1. clean Ru(0001), surface Ru atom (bonded to 9 Ru, and to N of the adsorbate; 0.1 Å above the adsorbate-free surface's top heavy atom) beside reacted SiH2(NMe2)2 (split into C4H13N2Si (on Ru) and H (on Ru)), 0.99 nm⁻² coverage: r²SCAN ΔSCF on r²SCAN+rVV10 geometries (remark: its lab check passed, but had no case like this; other products may be lower) Ru 3d5/2 core-level binding energy relative to E_F (calibrated against one experimental peak) 279.85 eV, Ru 3d5/2 core-level shift with respect to the substrate line -0.15 eV, initial-state term of ΔE_B(Ru 3d5/2) relative to the substrate line -0.13 eV, screening component of the substrate-referenced ruthenium 3d5/2 binding-energy shift -0.02 eV